Simulation summary

According to r²SCAN, GaAlN2 (space group Pmc21) (-3% biaxial strain in the (001) plane) has a strain energy of 30.98 meV atom⁻¹ and an average in-plane stress (tensile positive) of -15.69 GPa.

At the N12-SX level, tungsten dinitride (space group No. 187) (-1.2% biaxial strain in the (10-10) plane) shows a theoretical minimum direct energy gap of 2.280 eV.

At the GGA-PBEsol level, Na₃AgAu₂F₆ (space group No. 12) shows a bulk modulus of 42 GPa.

According to GGA-PBEsol, Sr₂Zn₄AlInSi₂ (space group No. 5) has a crystallographic density Dx of 5.315 g/cm^3, an avg. NN distance rNN of 2.654 Å, a lattice parameter a of 6.003 Å, a b lattice parameter of 11.03 Å, a lattice parameter c of 5.992 Å and a lattice parameter β (conventional cell) of 90.67 °.

According to HSE12s, NiLa3O (space group Pm-3m) has a lowest Γ-point phonon frequency excluding acoustic modes (imaginary reported as negative) of -57.26 cm⁻¹.

According to r2SCAN+D3(BJ), H2SeCl (space group P1) (at 4 GPa) has a theoretical electronic band gap of 2.84 eV.

At the MS-B86bl level, Y2Sc4In2PN (space group I4/mmm) shows an E_f of -0.93 eV atom⁻¹.

At the GGA-PBEsol level, thortveitite-type indium digermanate (space group No. 12) shows an ε∞ (isotropic average) of 3.995 and a n_avg (long-wavelength limit, mean over directions) of 1.999.

At the DD-RSH-CAM level, HOF (space group No. 19) shows a theoretical minimum direct energy gap of 12.10 eV.

According to r²SCAN, In3PS3 (space group Cm) (on the lattice of In3AsS3) has a lowest Γ-point phonon frequency excluding acoustic modes (imaginary reported as negative) of 44.26 cm⁻¹.

According to SCAN, indium sulphide (space group No. 12) (on the lattice of Sn2S3) has a theoretical minimum direct energy gap of 1.354 eV. Experimentally, unstrained In2S3 (β, tetragonal, spinel type, I41/amd) has a smallest direct gap of 2.03 eV.

At the HSE level, ZrMo₂C (space group No. 65) shows a theoretical electronic band gap of 0.00 eV.

At the ωB97X level, Al₅P₄As (space group No. 119) (-3.6% uniaxial strain along [100], other dimensions held) (remark: doubtful: the k-mesh, or the interpolation on it, may be too coarse) shows a theoretical minimum direct energy gap of 7.569 eV.

According to r2SCAN+D3(BJ)-ATM, spinel magnesium indium selenide has a V/N of 25.7 Å^3/atom.

According to SCAN+rVV10, Ag₂CuPS₄ (space group No. 82) has an E_f of -0.32 eV atom⁻¹.

According to r2SCAN+SOC, NbWVC₃ (space group No. 8) has a theoretical electronic band gap of 0.00 eV.

According to r²SCAN, RbSbF6 (space group Fm-3m) (on the lattice of CsSbF6) has a theoretical minimum direct energy gap of 6.399 eV.

At the r²SCAN level, Lu₄Se₅S (space group No. 2) (remark: doubtful) shows a CBM effective mass of 0.42 mₑ.

At the r2SCAN+rVV10 level, CaSnSeO₆ (space group No. 149) shows a CBM effective mass of 0.47 mₑ.

At the DFT-LDA level, TiSTe (space group P-3m1) (-3% biaxial strain in the (0001) plane) (remark: without LO-TO splitting) shows a highest optical phonon frequency at Γ of 395 cm⁻¹.

According to r²SCAN, In3BN3P (space group P3m1) (+1% biaxial strain in the (11-20) plane) has a theoretical electronic band gap of 0.00 eV.

At the HSE level, W2Ni4Al3Ge3 (space group I4/mmm) shows a density of states within about 0.4 eV of the Fermi energy of 0.426 states/eV per atom.

According to GGA-PBEsol, ruthenium tetraphosphide (space group No. 14) (on the lattice of CdP4) has an avg. NN distance rNN of 2.373 Å and an average Ru-site bond length (6 nearest neighbors) of 2.637 Å.

At the GGA-PBEsol level, Ba5SrSe2Te4 (space group C2/m) shows a bulk modulus of 35 GPa.